LuLiRb₂F₆ (space group Fm3̄m, cubic)
functional: r²SCAN
total magnetic moment per atom: 0.00 μB per atom